First-principles data

diamond-cubic Ge (Fd-3m), Re on Ge's site, charge -1, no free-carrier scattering, 1e20 defects/cm³; r2SCAN + T-matrix and Boltzmann transport (remark: this method missed its lab check on dopants that give free carriers); phonon thermal conductivity at 300 K with mean free paths limited to 20 nm by boundary scattering: 6.92 W m-1 K-1; phonon thermal conductivity at 300 K with mean free paths limited to 100 nm by boundary scattering: 13.3 W m-1 K-1; phonon thermal conductivity at 300 K with mean free paths limited to 1000 nm by boundary scattering: 22.3 W m-1 K-1
zinc-blende Ge₀.₅Si₀.₅, Mg at the Si position (Mg_{Si}), ordered cell, defect charge -2, scattering by free carriers not included; PBEsol (partly with r2SCAN force constants) + T-matrix and Boltzmann transport (remark: the same calculation in r2SCAN missed its lab check on dopants that give free carriers; the change in the bonds probably reaches beyond the atoms calculated; the real, disordered material conducts heat much less well); lattice heat conductivity for 1 × 10¹⁷ defects per cubic centimetre at 300 K: 108 W m-1 K-1; lattice thermal conductivity at 300 K for a defect concentration of 1 × 10¹⁸ cm⁻³: 102 W m-1 K-1; lattice thermal conductivity κ_l (300 K, 1e19 defects/cm³): 79.3 W m-1 K-1; κ_L at 300 K with 1 × 10²⁰ defects/cm³: 42.1 W m-1 K-1; phonon thermal conductivity at 300 K and a defect density of 1 × 10²¹ cm⁻³: 16.1 W m-1 K-1